CCSD(T) with measured sublimation enthalpies run on reaction MoHCp(CO)3(g) + 5 H2O(g) → Mo(s) + 8 CO(g) + 8 H2(g) finished: reaction enthalpy at 298 K = 6.71 eV